Calculated properties

MgZn2P2 (P-3m1, #164) (T = 300 K) was studied in r²SCAN, where its median mean free path of heat carriers equals 20 nm, its median velocity of the phonons responsible for heat conduction equals 2.7 km/s and its median relaxation time τ of the heat carriers equals 6.2 ps.